* Cd1 Cl3 H3 O1 in Pnma, No. 62: r2SCAN+rVV10 single-crystal elastic constant C11 19.3 GPa, single-crystal elastic constant C12 9.8 GPa, single-crystal elastic constant C13 10.4 GPa, single-crystal elastic constant C22 37.4 GPa, single-crystal elastic constant C23 13.5 GPa, single-crystal elastic constant C33 22.1 GPa
* In5 Mg4 Zn2 in P2/m, No. 10: r2SCAN single-crystal elastic constant C44 21.7 GPa, single-crystal elastic constant C55 13.4 GPa, single-crystal elastic constant C66 20.5 GPa, single-crystal elastic constant C15 -1.7 GPa, single-crystal elastic constant C25 -4.8 GPa, single-crystal elastic constant C35 1.0 GPa
* Ga2 S1 Se2 in Cc, No. 9: r2SCAN single-crystal elastic constant C44 26.4 GPa, single-crystal elastic constant C55 22.2 GPa, single-crystal elastic constant C66 22.7 GPa, single-crystal elastic constant C15 -3.1 GPa, single-crystal elastic constant C25 -0.5 GPa, single-crystal elastic constant C35 -5.2 GPa
* Ni1 Ru3 Sc2 in R-3m, No. 166: r2SCAN single-crystal elastic constant C11 304 GPa, single-crystal elastic constant C12 194 GPa, single-crystal elastic constant C13 112 GPa, single-crystal elastic constant C33 301 GPa, single-crystal elastic constant C44 64.3 GPa, single-crystal elastic constant C14 13.8 GPa
* P1 Si1 Zn1 in C2/m, No. 12: r2SCAN single-crystal elastic constant C11 182 GPa, single-crystal elastic constant C12 65.1 GPa, single-crystal elastic constant C13 10.3 GPa, single-crystal elastic constant C22 184 GPa, single-crystal elastic constant C23 12.4 GPa, single-crystal elastic constant C33 117 GPa
* Fe2 Ir5 Ni3 in C2/m, No. 12: r2SCAN single-crystal elastic constant C46 -0.9 GPa
* As1 F3 O1 in P1, No. 1: r2SCAN+rVV10 single-crystal elastic constant C44 6.3 GPa, single-crystal elastic constant C55 22.3 GPa, single-crystal elastic constant C66 8.0 GPa, single-crystal elastic constant C14 2.8 GPa, single-crystal elastic constant C15 7.8 GPa, single-crystal elastic constant C16 2.6 GPa
* bayerite (Al(OH)3): r2SCAN+rVV10 single-crystal elastic constant C46 -9.6 GPa
* Ag2 S4 Sn1 Sr1 in I222, No. 23: r2SCAN single-crystal elastic constant C44 14.4 GPa, single-crystal elastic constant C55 16.4 GPa, single-crystal elastic constant C66 15.2 GPa
* Cu1 Ga2 Ge1 O6 in P1, No. 1: r2SCAN single-crystal elastic constant C45 -4.5 GPa, single-crystal elastic constant C46 0.8 GPa, single-crystal elastic constant C56 -11.9 GPa
* Sr5NbN5 in Pbcm: r2SCAN single-crystal elastic constant C11 137 GPa, single-crystal elastic constant C12 40.6 GPa, single-crystal elastic constant C13 55.9 GPa, single-crystal elastic constant C22 146 GPa, single-crystal elastic constant C23 50.0 GPa, single-crystal elastic constant C33 130 GPa
* Zn3(HPO4)(SeO3)2·H2O in P-1, No. 2: r2SCAN single-crystal elastic constant C24 -9.3 GPa, single-crystal elastic constant C25 -2.4 GPa, single-crystal elastic constant C26 0.4 GPa, single-crystal elastic constant C34 -2.6 GPa, single-crystal elastic constant C35 -7.2 GPa, single-crystal elastic constant C36 -2.5 GPa
* Ba2GaGeP in P21/m: r2SCAN+rVV10 single-crystal elastic constant C46 -3.6 GPa
* Fe1 Mg1 Rh2 in Fm-3m, No. 225: r2SCAN single-crystal elastic constant C11 255 GPa, single-crystal elastic constant C12 130 GPa, single-crystal elastic constant C44 97.8 GPa
* Ba1 In1 Ni5 P2 in P4/mmm, No. 123: r2SCAN single-crystal elastic constant C11 164 GPa, single-crystal elastic constant C12 0.3 GPa, single-crystal elastic constant C13 96.6 GPa, single-crystal elastic constant C33 123 GPa, single-crystal elastic constant C44 55.4 GPa, single-crystal elastic constant C66 14.0 GPa
* As4 Ni4 Ti2 Zr1 in Pm, No. 6: r2SCAN single-crystal elastic constant C46 2.5 GPa
* Ca4PtO6 in R-3c: r2SCAN single-crystal elastic constant C11 170 GPa, single-crystal elastic constant C12 88.3 GPa, single-crystal elastic constant C13 79.8 GPa, single-crystal elastic constant C33 258 GPa, single-crystal elastic constant C44 72.3 GPa, single-crystal elastic constant C14 15.7 GPa
* Li6 Nb2 O7 in P-1, No. 2: r2SCAN single-crystal elastic constant C44 60.8 GPa, single-crystal elastic constant C55 39.4 GPa, single-crystal elastic constant C66 84.0 GPa, single-crystal elastic constant C14 -6.8 GPa, single-crystal elastic constant C15 -22.5 GPa, single-crystal elastic constant C16 -14.4 GPa
* Ba1 N1 Nb3 O7 in Cm, No. 8: r2SCAN single-crystal elastic constant C46 -2.0 GPa
* Co1 Ni1 P2 Ti4 in Pm, No. 6: r2SCAN single-crystal elastic constant C44 121 GPa, single-crystal elastic constant C55 93.2 GPa, single-crystal elastic constant C66 115 GPa, single-crystal elastic constant C15 -11.8 GPa, single-crystal elastic constant C25 6.5 GPa, single-crystal elastic constant C35 -19.7 GPa
* Zr2TiNi in P4mm: r2SCAN single-crystal elastic constant C11 189 GPa, single-crystal elastic constant C12 72.6 GPa, single-crystal elastic constant C13 101 GPa, single-crystal elastic constant C33 137 GPa, single-crystal elastic constant C44 44.4 GPa, single-crystal elastic constant C66 35.5 GPa
* F6 Li2 Zr1 in C2/c, No. 15: r2SCAN single-crystal elastic constant C11 131 GPa, single-crystal elastic constant C12 31.3 GPa, single-crystal elastic constant C13 62.9 GPa, single-crystal elastic constant C22 117 GPa, single-crystal elastic constant C23 73.5 GPa, single-crystal elastic constant C33 122 GPa
* Ce1 O4 P1 in P21/c, No. 14: r2SCAN+U single-crystal elastic constant C44 51.2 GPa, single-crystal elastic constant C55 47.4 GPa, single-crystal elastic constant C66 47.0 GPa, single-crystal elastic constant C15 -1.2 GPa, single-crystal elastic constant C25 -16.4 GPa, single-crystal elastic constant C35 -15.6 GPa
* Ba2(ClO2)4·7H2O in C2/c: r2SCAN+rVV10 single-crystal elastic constant C44 15.5 GPa, single-crystal elastic constant C55 17.3 GPa, single-crystal elastic constant C66 16.5 GPa, single-crystal elastic constant C15 -2.0 GPa, single-crystal elastic constant C25 -2.0 GPa, single-crystal elastic constant C35 -0.6 GPa
* C2 Ge2 La5 in Pbam, No. 55: r2SCAN single-crystal elastic constant C44 40.8 GPa, single-crystal elastic constant C55 39.5 GPa, single-crystal elastic constant C66 21.3 GPa
* Cu2 In1 S1 Se2 in Cc, No. 9: r2SCAN single-crystal elastic constant C11 108 GPa, single-crystal elastic constant C12 54.3 GPa, single-crystal elastic constant C13 49.8 GPa, single-crystal elastic constant C22 107 GPa, single-crystal elastic constant C23 49.0 GPa, single-crystal elastic constant C33 109 GPa
* Na2Mn2(C2O4)3·2H2O in P21/c, No. 14: r2SCAN+U+rVV10 single-crystal elastic constant C46 1.3 GPa
* Ca2AsPO7 in Cm: r2SCAN single-crystal elastic constant C46 23.9 GPa
* Au1 F6 Mg1 in R-3, No. 148: r2SCAN single-crystal elastic constant C15 -3.2 GPa
* C1 Ge2 Ru2 Sr2 in C2/m, No. 12: r2SCAN single-crystal elastic constant C11 167 GPa, single-crystal elastic constant C12 43.1 GPa, single-crystal elastic constant C13 21.0 GPa, single-crystal elastic constant C22 154 GPa, single-crystal elastic constant C23 47.0 GPa, single-crystal elastic constant C33 93.6 GPa
* Cu2 Mn1 Pt1 in I4/mmm, No. 139: r2SCAN single-crystal elastic constant C11 220 GPa, single-crystal elastic constant C12 147 GPa, single-crystal elastic constant C13 140 GPa, single-crystal elastic constant C33 210 GPa, single-crystal elastic constant C44 92.1 GPa, single-crystal elastic constant C66 91.2 GPa
* Ca3 La2 Ru2 in C2/m, No. 12: r2SCAN single-crystal elastic constant C11 40.1 GPa, single-crystal elastic constant C12 23.2 GPa, single-crystal elastic constant C13 15.8 GPa, single-crystal elastic constant C22 71.9 GPa, single-crystal elastic constant C23 21.7 GPa, single-crystal elastic constant C33 53.7 GPa